Calculated properties

| crystal | space group | system | observed | theory | remark | result |
|---|---|---|---|---|---|---|
| Rb2MnI4 | I4/mmm, #139 | - | - | PBEsol | not the ground state | density 4.207 g/cm³; mean distance to the nearest neighbour 3.068 Å; lattice constant a 5.685 Å; lattice constant c 17.92 Å; mean distance from the I site to its first shell of neighbours 2.845 Å |
| IrAu3 | Pm-3m, #221 | - | - | r2SCAN | - | density 19.53 g/cm³; mean distance to the nearest neighbour 2.866 Å; lattice constant a 4.053 Å; mean distance from the Au site to its 12 nearest neighbours 2.866 Å |
| La3Cu4In4 | I-43m, #217 | - | - | r2SCAN | - | density 7.406 g/cm³; mean distance to the nearest neighbour 2.731 Å; lattice constant a 7.973 Å; mean distance from the In site to its 4 nearest neighbours 2.676 Å |
| Ru2CuAl6 | C2/m | C2/m order | - | r2SCAN | - | density 4.800 g/cm³; mean distance to the nearest neighbour 2.505 Å; lattice constant a 7.112 Å; lattice constant b 12.32 Å; lattice constant c 7.150 Å; β of the conventional cell 109.2 ° |
| NbWMo | Cmme, #67 | P = 16 GPa | - | r2SCAN | - | density 13.27 g/cm³; mean distance to the nearest neighbour 2.687 Å; shortest distance from W to another atom 2.683 Å |
| HfZrTaTe6 | P3m1, #156 | - | - | r2SCAN+D3(BJ) | - | density 7.640 g/cm³; mean distance to the nearest neighbour 2.856 Å; lattice constant a 3.879 Å; lattice constant c 20.28 Å; mean distance from the Te site to its 3 nearest neighbours 2.856 Å |
| LiP3O8 | C2/m, #12 | - | - | r2SCAN | - | density 2.843 g/cm³; mean distance to the nearest neighbour 1.558 Å; lattice constant a 7.544 Å; lattice constant b 4.861 Å; lattice constant c 7.315 Å; β of the conventional cell 97.25 ° |
| SrCu2SiSe4 | I222, #23 | - | - | r2SCAN | - | density 4.920 g/cm³; mean distance to the nearest neighbour 2.422 Å; lattice constant a 6.504 Å; lattice constant b 7.224 Å; lattice constant c 8.025 Å; mean distance from the Se site to its 2 nearest neighbours 2.309 Å |
| Fe4CoAl5 | P4/mmm, #123 | - | - | PBEsol | - | density 6.050 g/cm³; mean distance to the nearest neighbour 2.455 Å; lattice constant a 2.836 Å; lattice constant c 14.24 Å; mean distance from the Co site to its 8 nearest neighbours 2.461 Å |
| plutonium monosilicide | Pm-3m, #221 | - | PuSi (FeB type, Pnma): density 10.15 g/cm³ (from X-ray cell) | PBEsol | - | density 11.51 g/cm³; mean distance to the nearest neighbour 2.944 Å; lattice constant a 3.399 Å; shortest distance from Pu to another atom 2.944 Å |
| KBaHgSb | P4/nmm, #129 | - | - | r2SCAN | - | density 5.637 g/cm³; mean distance to the nearest neighbour 3.582 Å |
| TaNb2WC4 | R3m, #160 | 10% unlike-species pairs, R3m ordering | - | r2SCAN | - | density 11.30 g/cm³; mean distance to the nearest neighbour 2.209 Å; lattice constant a 3.147 Å; lattice constant c 61.54 Å |